r2SCAN+rVV10 run on BN (P-6m2), two-dimensional (2D) nanosheet, 3 layers finished: IP = 6.02 eV